Calculated properties

RPBE ΔSCF on r²SCAN+rVV10 geometries run on clean (110) surface of tungsten, surface W atom (bonded to 10 W, and to C of the adsorbate; level with the adsorbate-free surface's top heavy atom; one of 2 alike) beside reacted Mo(CO)6 (split into C5MoO5 (on W) and CO (on W)), θ = 0.88 nm⁻² (remark: its lab check passed, but had no case like this; other products may be lower) finished: W 4f7/2 binding energy (referenced to the Fermi level, calibrated to one measured line) = 31.15 eV, W 4f7/2 binding energy shift relative to the substrate peak = -0.24 eV